Task: estimate the r2SCAN-L result for N3 Nb1 Ta1 V1 (P3m1) ((0001) biaxial strain, ε = +0.5%).
Answer: theoretical E$_{g}$ 0.00 eV

Task: estimate the hybrid DFT (HSE06) result for SnSb2Te4 (R-3m) (at 1.5 GPa).
Answer: theoretical E$_{g}$ 0.32 eV